Simulation summary

formula & method & remark & E$_{segr}$ vs the same defect in bulk NiSi (<0 = bound) [eV] \\
\hline
diffusion of the pair of substitutional S and a vacancy on Si sites along the (110) twin boundary in MnP-type NiSi & RPBE & not checked against measurements & -0.82 \\